Simulation summary

Within r2SCAN+rVV10, Rb3Au7 (Cmmm) is found to have a magnetic moment of 0.00 μ_B/atom.
Pt2HfIn (Fm-3m) was studied in DFT (r2SCAN), where its E_form equals -0.90 eV atom⁻¹.
tetragonal Sc2Ru2Rh4C (#139) was studied in r2SCAN+rVV10, where its mean atomic volume equals 13.8 Å³ per atom.
Within DFT (r2SCAN), hexagonal NbVB4 (#191) is found to have a root-mean-square band velocity at E_F of 6.18 10⁵ m/s.
C54 TiGe2 was studied in r2SCAN, from the optical spectrum, where its Drude plasma frequency equals 5.03 eV.
monoclinic Sr2PdTiO6 (#12) was studied in DFT (r2SCAN), where its ε(0) equals 45.7.
Within DD-r2SCANH with spin-orbit coupling, CdI2-type SnSe2 is found to have a DD-r²SCANH direct–fundamental gap difference E_g,dir − E_g of 0.62 eV.
Within r2SCAN+D4, LiBr(ClO2) (C2/m) is found to have a minimum optical phonon frequency at q = 0 of 46 1/cm and an ω_max(Γ) with LO–TO splitting of 914 1/cm.
Within r2SCAN+rVV10, tetragonal RbBr3 (#123) is found to have a magnetic moment of 0.00 μ_B/atom.
triclinic Cs2S2O7 (#1) (gap: HSE06, wavelength: 589, thickness: 500) was studied in PBEsol with independent particles and HSE06's gap, at 589 nm, where its real part of the refractive index at 589 nm (provided the direct gap exceeds the photon energy) equals 1.56 and its refractive-index anisotropy Δn at 589 nm (when below the direct energy gap) equals 0.011.
Within r2SCAN+rVV10, RbGaBr3 (P21/c) is found to have a mean atomic volume of 34.8 Å³ per atom.
tetragonal NbPd (#123) was studied in DFT (r2SCAN), where its superconducting gap variation over the Fermi surface (r2SCAN) equals 100 %, its clean-limit coherence length (r2SCAN) equals 250 nm, its clean-limit London penetration depth (r2SCAN) equals 37 nm, its λ_ep⟨(ħω)²⟩ with the r²SCAN functional equals 187 meV², its logarithmic average phonon frequency ω_log in r2SCAN equals 17.1 meV and its thermodynamic critical field H_c at 0 K equals 28 mT.